First-principles data

According to PBEsol ΔSCF on r²SCAN+rVV10 geometries, a C atom (in C4H10Ga; bonded to 2 H, C and Ga, and to Ti of the surface) of reacted GaEt3 (split into C4H10Ga (on Si and Ti) and C2H5 (on Si and Ti)) on clean (001) face of TiSi₂ in the C54 structure (surface coverage 0.64 nm⁻²) (remark: its lab check passed, but had no case like this; the thin slab distorts; the surface is metastable, as it has a lower form; other products may be lower) has an EB(C 1s) (EF = 0, calibrated to one experimental line) of 284.67 eV. According to BEEF-vdW on rev-vdW-DF2 geometries, an ordered monolayer of the phosphonic acid C12H11O3P (R-PO(OH)2 → RPO3H* + H*, R = biphenyl-4-yl, H* on a surface anion) on adsorbate-free Cu₂O(111) (remark: not checked against measurements; a non-stoichiometric surface may be more stable; a small difference, which magnifies errors; at one density or more, not every molecule is bonded to the surface; at one density or more, protons moved, so the layer isn't quite the equation's product; at one density or more, includes a rearrangement of the surface) has an energy change per molecule added on taking the packing density from 3.23 to 4.84 per nm² (negative if energy is released) of -0.3 eV. At the r²SCAN+rVV10 level, GaN(101̄0) with one NH₂ on each top Ga and one H on each top N, with adsorbed AlCl₃ (coverage 1.01 × 10¹⁴ cm⁻², molecular state) (remark: not checked against measurements) shows a ΔE_ads relative to ½ Al₂Cl₆(g) of -2.11 eV. According to PBE0-D3(BJ)//ωB97X-D3(BJ), the gas-phase formation of W(CH₃)F₅ and Al(CH₃)₂F from WF₆ and Al(CH₃)₃ via ligand exchange (remark: not checked against measurements) has a 298 K activation enthalpy for the singlet channel measured from the separated-reactant asymptote of 18.5 kJ mol⁻¹. According to rev-vdW-DF2 on r²SCAN+rVV10 geometries, one Pt atom on free-standing pristine monolayer 1T-HfS2 (remark: the same calculation in r2SCAN+rVV10 missed its lab check) has an adsorption energy at the most stable site, relative to the isolated atom (positive = bound) of 4.61 eV. At the PBEsol on HSE06 geometries level, the model's 16 As atoms bonded to three In and one Ga in the In0.5Ga0.5As in a stack of In₀.₅Ga₀.₅As coherently grown on (001)-oriented InP (remark: atoms' shifts narrowly missed their lab check; one small model of the interface; the alloy is an ordered stand-in) shows a mean initial-state ΔBE(As 3d) relative to the In₀.₅Ga₀.₅As interior average of -0.05 eV, an initial-state As 3d XPS shift (minimum, referenced to the average peak position inside the In₀.₅Ga₀.₅As) of -0.05 eV and a maximum arsenic 3d binding-energy shift neglecting final-state relaxation, relative to the In₀.₅Ga₀.₅As-interior mean of -0.05 eV. At the PBEsol level, wurtzite ZnO with Li on 25% of the cation sites and In on 25% of the cation sites (stress-free, one quasi-random Zn24Li12In12O48 cell) (remark: not checked against measurements; the gap is narrow, which makes responses unsure) shows an electromechanical coupling factor kt² of 18.0 %. At the r2SCAN level, an O vacancy near the interface of amorphous Al2O3 on bixbyite In2O3(001) (5.1 Å into the amorphous Al2O3 from interface 2, total charge 0, reaction: the O vacancy + H2 → 2 H on its cations) (remark: one path at one site in one model; only H's modes are counted, with one too many at the saddle; not checked against measurements) shows a zero-point energy correction to the forward activation energy, with hydrogen of -0.150 eV, a zero-point energy of the transition state minus that of the reactant state, with deuterium of -0.106 eV, a ΔZPE‡_rev (H) of -0.188 eV, a zero-point correction to the reverse barrier with deuterium of -0.133 eV, a zero-point energy contribution to ΔE of reaction, with hydrogen of 0.038 eV and a reaction ZPE change, products minus reactants, with D of 0.027 eV. At the HSE06 level, PdBaAs (P6̄m2) (after r2SCAN structural relaxation) (remark: without dispersion, so weakly bound layers or chains may lie too far apart) shows an average carrier speed at the Fermi level of 8.38 ×10⁵ m/s. At the r2SCAN level, interstitial P in YAG (Y3Al5O12) (Ia-3d) shows a phosphorus Bader net charge at a total defect charge of +5 of 3.88 e, a phosphorus Bader net charge at a total defect charge of +3 of 2.33 e, a phosphorus Bader net charge at a total defect charge of +1 of 0.76 e and a phosphorus Bader net charge at a total defect charge of -1 of -0.74 e. At the r²SCAN on r²SCAN+rVV10 geometries level, a surface Ta atom (bonded to 5 N; 0.7 Å below the surface's top heavy atom; one of 16 alike) of bare cubic TaN(100), distorted (remark: the thin slab distorts; the surface is metastable, as it has a lower form) shows a ground-state q_Bader(Ta) of 1.77 e and a Bader charge on core-ionised Ta, counting the hole's positive charge of 1.27 e. At the r²SCAN+rVV10 level, an F atom (in C2F3O2; bonded to C; one of 3 alike) of reacted CF3COOH (split into C2F3O2 (on Mo) and H (on Mo)) on Mo(110), with half a layer of O in threefold hollows (2×1) (coverage 0.89 per nm²) (remark: other products may be lower) shows a d(F–C) of 1.32 Å and a height above the topmost non-hydrogen atom of the adsorbate-free surface of 4.0 Å. According to r²SCAN+rVV10, tetragonal (P42/nmc) HfO2 with Fe on 6.25% of the cation sites and compensating vacancies on 1.56% of the O sites (stress-free, one quasi-random Hf30Fe2O63 cell) (remark: the tetragonal cell is distorted, and is tetragonal only on average) has a volume per cation of 33.09 Å³ and a net spin magnetization per simulation cell (FM initial moments) of 10 μB. According to r²SCAN+rVV10, a-HfO₂, initial OH density 6.7 nm⁻², OH → Br exchange 1.7 nm⁻² (surface unit cell of 1.20 nm²) (remark: a rebuilt layer, which a real surface needn't reach; one patch of a glass that a learned potential made) has a ΔV_vac relative to the unmodified surface, referenced to the bulk-like potential in the slab interior of 1.00 eV. At the PBE0-D3(BJ)//ωB97X-D3(BJ) level, the CO⁺ + MnCl(CO) + 2e⁻ fragmentation channel of gas-phase MnCl(CO)₂ under electron impact (remark: not checked against measurements) shows a thermochemical threshold at 0 K of 14.70 eV. At the HSE06 level, Li_Al in alpha-aluminium oxide (R3̄c) (minimum-energy configuration at every charge state) (remark: not checked against measurements) shows a min eig(Pij), elastic dipole tensor, q = -2, EF − E_VBM = 0 (positive for expansion) of -3.3 eV, a middle eigenvalue of the elastic dipole tensor, charge state -2, EF at the valence band maximum (positive for lattice expansion) of 12.9 eV and a largest eigenvalue of the defect force-dipole tensor at charge -2, with the Fermi level at the valence band edge (positive when the defect expands the lattice) of 12.9 eV.